Compound  Case  Functional  Remark  Kinetic isotope effect on the forward rate, hydrogen over deuterium (at 125 °C)  Kinetic isotope effect on the forward rate, hydrogen over deuterium (at 400 °C)  Kinetic isotope effect on the reverse rate, hydrogen over deuterium (at 125 °C)  Kinetic isotope effect on the reverse rate, hydrogen over deuterium (at 400 °C)
an O vacancy near the interface of amorphous La2O3 on amorphous SiO2  5.9 Å into the amorphous SiO2 from interface 1, total charge 0, reaction: Si-Si + H2O → Si-OH + H-Si  r2SCAN + harmonic transition-state theory  one path at one site in one model; only H's modes are counted; no tunnelling; not checked against measurements  4.3  2.6  2.3  1.8